Crystal & Symmetry & Case & Functional & Remark & Result \\
\hline
Ga–As bond cleavage in Ga(OH)2(H2O)-AsH2 (a cluster model of GaAs) by HF in aqueous solution & - & 3 extra explicit H2O, [etchant] = 1 M, incoming ligand coordinates to the metal first & ωB97M-V/SMD//B3LYP-D4 & this method missed its lab check; includes the metal's uptake of water; the metal may hold too few waters & G_rel of intermediate 2 after coordination of a new non-water ligand to the metal and before bond cleavage (25 °C, reference: separated reactants) -1.5 kJ/mol \\
bixbyite yttria & - & complex of a substitutional aluminum impurity at the yttrium site and a substitutional nitrogen impurity at the oxygen site, charge +2, spin 1/2, on the Y site with 6 O at a mean 2.28 Å, about C1 symmetry, nucleus: O with 1 Al at 1.81 Å and 3 Y at 2.30 to 2.45 Å, 2.73 Å from the atom with the most spin & HSE06 & - & ¹⁷O A_iso -3.99 MHz; anisotropic ¹⁷O hyperfine coupling constant b (A∥ = a + 2b) -2.31 MHz; C_Q(¹⁷O) -1.95 MHz; EFG asymmetry parameter η 0.25; local spin population from Voronoi analysis 0.013 electrons; PAW-sphere s spin population of the atom 0.001 electrons \\
amorphous In-Zn-O with In:Zn = 1:5 & - & Zn atom (bonded to 4 O; 3.53 Å from the defect) at interstitial H (charge -1; as a hydroxyl; nearest metals Zn at 2.3 Å, Zn at 2.3 Å, Zn at 2.5 Å, Zn at 2.5 Å and In at 2.6 Å) & LAK on r2SCAN geometries & such values missed their lab check; a learned potential made the glass; it may ionize in a larger cell; metals trap two of the electrons, and in HSE06 such forms are almost never as stable as charge +1 & ⁶⁷Zn NMR quadrupolar coupling parameter C_Q 33.8 MHz \\
β-Si3N4(0001) with NH2 at 6.0 × 10¹⁴ cm⁻² and NH at 6.0 × 10¹⁴ cm⁻² & - & reaction N-H* + GeF4 → N-GeF3* + HF (first ligand exchange), 1.50 nm² surface cell & transition-state theory on RPBE//r2SCAN+rVV10 & r2SCAN+rVV10 missed its lab check on barriers & base-10 logarithm of the forward reaction rate (s⁻¹ per vacant site) for the gaseous reactant at 1 Torr and 300 °C -1.8; base-10 logarithm of the forward reaction rate (s⁻¹ per vacant site) for the gaseous reactant at 1 Torr and 400 °C -1.3; base-10 logarithm of the forward reaction rate constant (s⁻¹) from the adsorbed complex at 100 °C 3.5; base-10 logarithm of the forward reaction rate constant (s⁻¹) from the adsorbed complex at 200 °C 5.5; base-10 logarithm of the forward reaction rate constant (s⁻¹) from the adsorbed complex at 300 °C 6.9; base-10 logarithm of the forward reaction rate constant (s⁻¹) from the adsorbed complex at 400 °C 7.8 \\
hydroxyl-covered (0001) face of alpha-Al2O3 bearing 15.3 bridged OH groups per square nanometre & - & C atom (in a molecule with no bond to the surface; bonded to 3 C) of intact adsorbed benzaldehyde, adsorption density 0.73 nm⁻² & r2SCAN ΔSCF on r2SCAN+rVV10 geometries & not checked against measurements & initial-state part of the C 1s shift (relative to C bonded to 3 C in gaseous benzaldehyde) -0.15 eV \\
an extra Ga atom in amorphous SiO2 with one OH group to six Si & - & charge +3, mean over cells' lowest sites & r2SCAN & the glass is a bond-switching model & Bader charge of Ga 2.06 e; total magnetic moment 0.0 μB \\
α-cristobalite SiO2(101) surface with 4.9 single silanol groups per nm² & - & band of the Si-O stretch of OH bonded to Hf and Si (one mode per cell) at the reacting site after the step O-HfCl3* + tBuOH → O-HfCl2(OtBu)* + HCl (earlier: HfCl4 binds at O-H and loses Cl as HCl), 1.6 nm² supercell & PBEsol & such values missed their lab check in r2SCAN+rVV10; the product may have lower forms & wave number (harmonic) 813 cm⁻¹ \\
bare (10-10) surface of AlN & - & etch step *AlBr + HBr(g) → *AlBr-Br + H (on 1 N), where Br is shared with Al (HBr splitting its H-Br bond; once the site has reacted with 1 HBr), 0.93 nm² supercell & rev-vdW-DF2//r2SCAN+rVV10 & not checked against measurements; a barrierless path may exist; the molecule first splits at other atoms; the product isn't quite the equation's & reverse activation barrier measured from an intermediate state 2.40 eV \\
cristobalite-like germanium diselenide & I-42d, tetragonal & substitutional gold impurity at the germanium site & r2SCAN+rVV10 & the spin is unsure & unpaired-spin count for q = +2 1; unpaired-spin count for q = +1 0.0; unpaired-spin count for q = 0 1; unpaired-spin count for q = -1 0.0; unpaired-spin count for q = -2 1; unpaired-spin count for q = -3 0.0 \\
gas-phase dissociative electron attachment e⁻ + Co(CO)2(NO)(PMe3) → Co(CO)2(PMe3)⁻ + NO & - & - & B2GP-PLYP-D3(BJ)//ωB97X-D3(BJ) & not checked against measurements; the double hybrid and the other functionals disagree & thermochemical threshold at 0 K -2.23 eV \\
hydroxylated monoclinic ZrO2(001), with 7.5 bridging OH per nm² & - & band of the O-H stretch of OH bonded to two Zr (one mode per cell) at the reacting site before the step O-H* + SiMe3(NMe2) → O-SiMe3* + HNMe2, 1.1 nm² cell & rev-vdW-DF2 & not checked against measurements & integrated IR absorption intensity per cell, polarised along the surface normal 9.6 km/mol \\
saddle point for the gas-phase SiCl3CH2CH3 + Zn(C2H5)2 → SiCl2(CH2CH3)2 + Zn(C2H5)Cl ligand-exchange reaction & - & singlet PES & ωB97X-D3(BJ) & - & imaginary frequency ν‡ (absolute value) 156 cm⁻¹; r_Si–Zn (extra reactant–reactant bond) 2.69 Å; Mayer bond order of the additional Si–Zn bond between the two reactants 0.12; r_Cl–Zn (extra reactant–reactant bond) 2.59 Å; Mayer bond order of the additional Cl–Zn bond between the two reactants 0.27; q_Hirshfeld (first reactant fragment) -0.11 e \\
2H-tungsten diselenide & P63/mmc, hexagonal & hydrogen interstitial defect, spin-polarized, total moment 0 μB at charge state +1 and 1 μB at charge state 0 & HISS & such values missed their lab check & vertical emission energy for radiative capture of an electron by the defect in charge state +1 0.13 eV; vertical electron photoionization energy of the defect in charge state 0 0.89 eV; E_em for hole capture at q = 0 (vertical, if radiative) 0.65 eV; vertical valence-band-to-defect transition energy, initial charge +1 1.40 eV \\
HfO2 (polar orthorhombic, No. 29) doped with Y and Ta on 6.25% and 6.25% of the cation sites respectively & - & (001)-oriented film at 0% epitaxial strain, biaxial, one Hf28Y2Ta2O64 special quasirandom structure, uniform switching in which polar layers become spacers and vice versa & r2SCAN+rVV10 & not checked against measurements & transition-state energy for polarization switching, relative to the initial polar state 72.0 meV per formula unit; energy difference between the reversed and initial states at fixed dopant positions -1.9 meV per formula unit; ferroelectric polarization P_s along c, half of the total reversal 2P_s 53.5 μC/cm2 \\
amorphous multicomponent oxide with In, Ga and Zn cations in a mole ratio of 1:4:1 & - & O atom (bonded to 3 Ga; 3.31 Å from the defect) at an O vacancy (charge +2; the missing O was bonded to 2 Ga and 1 Zn; nearest metals Ga at 1.9 Å, Zn at 2.1 Å, Ga at 2.6 Å, Ga at 3.4 Å and Ga at 3.4 Å) & LAK on r2SCAN geometries & such values missed their lab check; a learned potential made the glass; includes a lasting rearrangement of the glass & ¹⁷O QCC (C_Q) 4.29 MHz \\
bare (10-10) facet of hexagonal wurtzite ZnO & - & surface Zn atom (bonded to H and 3 O; 0.9 Å below the adsorbate-free surface's top heavy atom) beside the adsorbed product of the step SiH3* → SiH2* + H* (earlier: SiH3(NiPr2) dissociates at its bond to NiPr2), adsorption density 0.75 nm⁻² & r2SCAN+rVV10 & the product may have lower forms & internuclear distance of the zinc-hydrogen bond 1.81 Å; minimum Zn–O bond length 1.88 Å; longest Zn–O bond length 1.99 Å \\
monoclinic (P21/c) Hf0.5Zr0.5O2 with Sc on 3.12% of cation sites and F on 1.56% of anion sites & - & unstressed, disorder represented by a single Zr16Hf15ScO63F quasirandom cell & HSE06 & - & orientationally averaged static dielectric constant, clamped cell 17.9; smallest principal component of the clamped static dielectric tensor 15.2; intermediate principal component of the static permittivity tensor (clamped) 18.5; highest principal component of the static clamped-strain permittivity 20.1 \\
the product complex of the gas-phase abstraction Ru(PhEt)(chd) + F → Ru(cyclo[CH2CHCHCHCHCH])(PhEt) + HF & - & doublet; PhEt: ethylbenzene, chd: 1,3-cyclohexadiene & ωB97M-V//ωB97X-D3(BJ) & not checked against measurements & relative enthalpy at 298 K (vs. separated reactants) -237.8 kJ/mol \\
substitutional F at the O site in low-density amorphous InGaZnO4 (ρ = 5.24 g/cm³) & - & oxygen site, original nearest neighbors: Ga 1.82 Å, Zn 1.90 Å, In 2.11 Å & DD-PBE0 & a learned potential made the glass; not checked against measurements; one site in one model & Fermi level, counted upwards from the conduction band minimum, at which the ion takes two electrons and parts into a neutral O vacancy and a distant ion (charge +1) -0.29 eV \\
SiH2I2* → SiH2I* + I* on the Si-terminated CoSi2(111) surface with 1.3 iPr-amd/nm² preadsorbed & - & 1.49 nm² cell, iPr-amd: N,N'-diisopropylacetamidinate & RPBE//rev-vdW-DF2 & not checked against measurements & reaction energy at infinite separation of the adsorbed species -0.19 eV \\
hydroxylated β-Ga2O3(010) with a terminal-OH coverage of 5.8 per nm² and a bridging-OH coverage of 5.8 per nm² & - & reaction O-H* + Sn(OMe)4 → O-Sn(OMe)3* + MeOH (first ligand exchange), surface cell area 1.37 nm² & ωB97M-V//r2SCAN+rVV10 & r2SCAN+rVV10 missed its lab check on barriers; a higher saddle may lie on the way; other bonds change too & activation barrier from the adsorbed state 1.64 eV \\
amorphous In-Ga-Zn oxide (In:Ga:Zn = 2:3:1) & - & O atom (bonded to 3 Ga; 3.34 Å from the defect) at interstitial H (charge -1; as a hydroxyl; nearest metals Ga at 2.4 Å, Ga at 2.5 Å, In at 2.6 Å, Ga at 2.8 Å and In at 3.2 Å) & r2SCAN & such values missed their lab check; a learned potential made the glass; the structure isn't a minimum in HSE06; metals trap two of the electrons, and in HSE06 such forms are almost never as stable as charge +1 & ¹⁷O QCC (C_Q) 6.07 MHz; EFG asymmetry parameter η 0.24 \\
outward diffusion of B at the Si/Ti-terminated Ti5Si3(0001) surface & - & 2.1 B atoms/nm², from its most stable site 2.15 to 4.3 Å deep to that up to 2.15 Å deep & BEEF-vdW + harmonic transition-state theory on rescaled rev-vdW-DF2 geometries and vibrations & not checked against measurements & log₁₀ rate constant (s⁻¹) at 200 °C -20.0; log₁₀ rate constant (s⁻¹) at 300 °C -14.2; log₁₀ rate constant (s⁻¹) at 400 °C -10.1 \\
formation of Ni(CH2CHCH2)(CH2CHCH)* and H* from Ni(CH2CHCH2)2* on the Ni/Si-terminated NiSi(111) slab with CH3 preadsorbed at a surface density of 5.2 nm⁻² & - & 1.16 nm² surface supercell & harmonic transition-state theory on RPBE//rev-vdW-DF2 & the surface itself rearranges; the layer rearranges into a higher form than its reference, and a lower one may exist; may be too fast, as any rise to the separated fragments isn't counted; the reactant is unbound in this method, so this means little & log10(k_1/s⁻¹), forward step, T = 200 °C -22.2; log10(k_1/s⁻¹), forward step, T = 300 °C -16.7; log10(k_1/s⁻¹), forward step, T = 400 °C -12.8 \\